Computed values

Q: What does r2SCAN give for the (110) face of antifluorite lithium oxide (slab: large)?
A: The energy of adsorption of NH3 using the density functional chosen for this attempt is -0.69 eV.

Q: What does r2SCAN give for the (110) surface of HfF4 (space group C2/c)?
A: The energy of adsorption of NH3 using the density functional chosen for this attempt is -1.58 eV.